First-principles data

Ga2AlAs3 (gallium aluminum arsenide) (space group P31m), (10-10) slab, 6.0 Å thick film; GAM; ionisation energy 5.24 eV
CaMgAuAl (space group C2/m), (001) surface, 7.6 Å film; r²SCAN; electron work function 3.26 eV